Simulation summary

* Cu<sub>2</sub>HgSiSeTe<sub>3</sub> in Cm, No. 8, (010) face, 4.3 Å thin film: r²SCAN+SOC (remark: doubtful: the cells may differ in a second way, such as a distortion that only some of them made, so their differences needn't come from the stated change) ionization potential 5.41 eV
* Ga3AlPAs3 in P3m1: r2SCAN meta-GGA average volume per atom 22.1 Å³/atom
* Ag2MnF6 in C2/m, O substituting for F (site 2 of 2), 16.7% O: HSE06 hybrid DFT (remark: doubtful) computed largest energy gap near the Fermi level 0.993 eV
* ordered Sn<sub>0.8</sub>Ge<sub>0.2</sub>Se<sub>2</sub> in P-3m1, No. 164, vanadium substituting for tin (site 2 of 2), 1-in-12 replacement: r²SCAN+D3(BJ) lattice parameter a 3.771 Å, c-axis length 30.80 Å, average distance from the impurity site to the 6 nearest atoms 2.517 Å, ΔV<sub>atom</sub>/V<sub>atom</sub> -1.211 %